With PET-OMat-S (machine-learned potential), we obtain for B substituting for Si (site 3 of 5) in Ge3Si5 (P3m1) (1 in 20) a substitution energy of 0.76 eV.
Calculations on Cd incorporated on the Mg sublattice in rhombohedral MgZnGe₂O₆ (R3) (1 out of 4) with SevenNet-l3i5 (machine-learned potential) yield a substitution energy of 3.90 eV.
With PBEsol, we obtain for I incorporated on the Te sublattice (3-fold site) in a sheet of GeIn₂Te₄ (1 out of 16) (remark: doubtful) a substitution energy of -0.92 eV.
With LDA, we obtain for P incorporated on the C sublattice (next to 3 Ti and 3 Zr) in trigonal ZrTi₂C₃ (P3̄m1) (1 out of 12) (remark: doubtful: it includes the strain energy of another functional's geometry) a substitution energy of 0.55 eV.